First-principles data

interstitial O at the coincidence interface of Si-terminated NiSi2(111) with Ti-terminated TiN(111), one solute atom per 0.88 nm², matched at 7:12 surface cells, rotated by 10.9°, TiN strained by -2.8% and -2.8% by r2SCAN (remark: not checked against measurements; an idealized interface, with no sites tried inside the TiN; the conductor would break within itself first) -> free-surface segregation energy from an interstitial site in bulk NiSi$_2$ (negative if bound), solute on the TiN fracture surface -4.50 eV